Computed values

According to r²SCAN, Ir₇Sn₄B₃ (P6₃/m) has a bulk modulus of 215 GPa.

According to r²SCAN, SrAg₂Al₅ (Immm) has a bulk modulus of 76 GPa.

At the r²SCAN level, Y4Co2Zn3 (P2/m) shows a bulk modulus of 65 GPa.

At the r²SCAN level, LaMgPtZn₂ (Imm2) shows a bulk modulus of 76 GPa.

At the r²SCAN level, CaAl2O4 (P21) shows a bulk modulus of 86 GPa.

According to r²SCAN+rVV10, HgCd₂Se₃ (Cc) has a bulk modulus of 54 GPa.

According to r²SCAN, HfZr3C2 (P-3m1) has a bulk modulus of 124 GPa.

According to r²SCAN, sodium tetrafluoroaurate (I4/mcm) has a bulk modulus of 39 GPa.

At the r²SCAN+rVV10 level, SrNi4Bi12 (Im-3) shows a bulk modulus of 70 GPa.

According to r²SCAN+U, Fe2ZrF8 (C2/m) has a bulk modulus of 60 GPa.

According to r²SCAN, ScNi₃ (R3̄m) has a bulk modulus of 167 GPa.

At the r²SCAN level, ScTi₃C₂S₂ (P3m1) shows a bulk modulus of 173 GPa.

At the r²SCAN level, Sc₃PtGa₂AlGe₂ (Amm2) shows a bulk modulus of 109 GPa.

At the r²SCAN level, NbPdB (Cmcm) shows a bulk modulus of 241 GPa.

At the r²SCAN+U level, Li₅CrCl₈ (Cmmm) shows a bulk modulus of 26 GPa.

According to r²SCAN, Ni₂Al₅ (C2/c) has a bulk modulus of 120 GPa.

At the r²SCAN level, Ba₈Cr₃N₈ (C2/m) shows a bulk modulus of 48 GPa.

At the r²SCAN level, CaIn₆Sn (P4/mmm) shows a bulk modulus of 41 GPa.

At the r²SCAN level, La₄Cu₃MoO₁₂ (P2₁/m) shows a bulk modulus of 116 GPa.

At the r²SCAN+rVV10 level, ordered ZnSnSb₁.₅P₀.₅ (C2) shows a bulk modulus of 55 GPa.

At the r²SCAN+rVV10 level, Ba₂CrS₄ (Pnma) shows a bulk modulus of 42 GPa.

At the r²SCAN level, La2MgAlN (P4/mmm) shows a bulk modulus of 71 GPa.

At the r²SCAN level, Ta5CrMn4 (P4/mmm) shows a bulk modulus of 242 GPa.

According to r²SCAN, SrPt (P6₃/mmc) has a bulk modulus of 62 GPa.

At the r²SCAN+U level, PbUCl₆ (P3̄1c) shows a bulk modulus of 16 GPa.

According to r²SCAN+rVV10, C₅H₆N₂ (P2₁2₁2₁) has a bulk modulus of 13 GPa.

According to r²SCAN, ErNi₂Si₂ (I4/mmm) has a bulk modulus of 151 GPa.

At the r²SCAN level, Ti(SeO₃)₂ (P2₁/c) shows a bulk modulus of 48 GPa.

At the r²SCAN level, calcium chromate (I4₁/amd) shows a bulk modulus of 80 GPa. Experimentally, it has a bulk modulus of 103.7 GPa.

According to r²SCAN+rVV10, Ba2RhPtN (P4/mmm) has a bulk modulus of 75 GPa.

According to r²SCAN, Sr₃In₂(PO₄)₄ (P2₁/c) has a bulk modulus of 45 GPa.

According to r²SCAN, HfNb₄Ir₅ (P4/mmm) has a bulk modulus of 264 GPa.